{"formula": "amorphous InGaZnO4", "case": "O atom (bonded to 2 In and 1 Ga; 3.31 Å from the defect) at an O vacancy holding one H (charge +1; as H on metal; the missing O was bonded to 2 Ga and 1 Zn; nearest metals Ga at 1.8 Å, Zn at 2.0 Å, Ga at 2.8 Å, In at 2.9 Å and In at 3.4 Å)", "xc": "r2SCAN", "remark": "such values missed their lab check; a learned potential made the glass; includes a lasting rearrangement of the glass", "¹⁷O quadrupole coupling C_Q (eQV_zz/h) [MHz]": 6.09, "electric field gradient asymmetry parameter": 0.16}
{"formula": "amorphous In-Ga-Zn oxide (In:Ga:Zn = 2:1:2)", "case": "O atom (of a hydroxyl; neighbours Zn at 2.10 Å (which has 4 O), In at 2.19 Å (6 O), In at 2.19 Å (5 O); H at 0.995 Å; 0.99 Å from the defect) at interstitial H (charge -1; as a hydroxyl; nearest metals In at 2.6 Å, Zn at 2.7 Å, In at 2.7 Å, In at 2.7 Å and In at 2.8 Å)", "xc": "r2SCAN", "remark": "such values missed their lab check; a learned potential made the glass; it may ionize in a larger cell; metals trap two of the electrons, and in HSE06 such forms are almost never as stable as charge +1; includes a lasting rearrangement of the glass", "¹⁷O quadrupole coupling C_Q (eQV_zz/h) [MHz]": -4.59, "electric field gradient asymmetry parameter": 0.76}